Calculated properties

Q: What does HSE06 hybrid DFT give for As2 Cd2 K1 Rb1 in P-3m1 (on the lattice of RbKCd2P2)?
A: The calculated direct gap E<sub>g</sub>,dir is 0.749 eV.

Task: estimate the r²SCAN+D3(BJ)-ATM result for Au1 Cl2 H1 Rb4 in P2/m (remark: without LO-TO splitting).
Answer: ω<sub>max</sub>(Γ) 450 cm-1

Task: estimate the DFT-LDA result for Au1 Ge1 In2 Sr1 in I4mm (remark: without LO-TO splitting).
Answer: ω<sub>max</sub>(Γ) 218 cm-1

Task: estimate the revTPSS result for Mg1 Ru1 Y2 in P4/mmm.
Answer: volume 24 Å³ per atom

Task: estimate the rVV10 result for 1T-PtS2 in P-3m1 (+1.5% biaxial strain in the (10-10) plane).
Answer: energy difference ΔE with respect to the unstrained lattice 2.977 meV per atom and average in-plane normal stress (+ tensile, − compressive) 1.633 GPa

Task: estimate the HSE06 hybrid DFT result for CaS3 in Aea2.
Answer: lowest optical phonon frequency at Γ (imaginary shown as negative) -51.50 cm-1

Q: What does DFT (PBEsol) give for delafossite CuAlO2 in R-3m (+1% biaxial strain in the (10-10) plane)?
A: The calculated direct gap E<sub>g</sub>,dir is 2.549 eV.

Task: estimate the r2SCAN meta-GGA result for NaFe2IO6 in R3.
Answer: magnetic moment 0.0 μB/atom

Q: What does DFT (PBEsol) give for Cs1 In1 Se1 in Cmcm?
A: The modulus of rigidity (Hill average) is 8.32 GPa, the aggregate Young's modulus Y (VRH) is 22.13 GPa, the VRH Poisson's ratio is 0.329, the longitudinal sound velocity v<sub>l</sub> (polycrystalline) is 2.527 km/s, the transverse sound velocity v<sub>t</sub> of the polycrystalline aggregate is 1.276 km/s and the Θ<sub>D</sub> (elastic) is 129.7 K.

Q: What does r2SCAN meta-GGA give for Cd3 Fe2 Ru1 in P4/mmm?
A: The ΔE<sub>f</sub> is 0.4 eV atom⁻¹.

Task: estimate the DFT (PBEsol) result for C2 N4 Si1 in Pn-3m (at 1 GPa).
Answer: calculated E<sub>g</sub> 4.2 eV

Task: estimate the r2SCAN meta-GGA result for C4 Mo2 Si1 Ti1 in P3m1.
Answer: lowest optical phonon frequency at Γ (imaginary shown as negative) 114.2 cm-1